1. Mg3AlSc2Cd2 (space group Immm, orthorhombic): r2SCAN cell volume per atom 20.8 Å³ per atom
2. RhSbS3, Ir substituting for Rh (IrRh) in a sheet, substitution level 1/8: r2SCAN lattice constant a 3.649 Å, length of lattice vector b 6.361 Å, height difference Δz between the highest and lowest atoms 6.136 Å, mean distance between the dopant and its 6 nearest neighbours 2.416 Å, relative change in area per atom 0.080 %
3. Ti5MoC4Si2 (space group P3m1, trigonal), neutral Ti-on-Mo antisite defect (TiMo), 48-atom supercell, elemental reference states: r2SCAN (remark: doubtful) formation enthalpy -1.28 eV
4. Te2As2S (space group P-1), sheet, 1 layer: HISS calculated band-gap energy 0.84 eV